Simulation summary

cubic Ni (nickel) (Fm-3m, #225), free-standing [111] nanowire (d = 0.47 nm), periodic cell containing 10 atoms by DFT (PBEsol) → mean change in bond length after relaxation, relative to the as-cut structure -2.8 %, maximum internuclear distance across the wire 3.9 angstrom
orthorhombic Ru2Si (Pnma, #62), free-standing [001] nanowire (d = 0.58 nm), modeled as a periodic Ru10Si5 cell of 15 atoms by DFT (r2SCAN) (remark: partly reconstructed from the ideal cut; magnetic here, unlike the bulk, perhaps spuriously) → mean change in bond length after relaxation, relative to the as-cut structure -2.9 %, maximum internuclear distance across the wire 4.7 angstrom